Calculated properties

Calculations on the (010) surface of Ga4AlAs5 [Cm] (6.0 Å film) with DFT (PBEsol) yield an ionization energy of 5.10 eV.

Calculations on the (11-20) surface of NaLi4NBr2 [R-3m] (9.5 Å film) with DFT (r2SCAN) yield an ionization energy of 3.46 eV.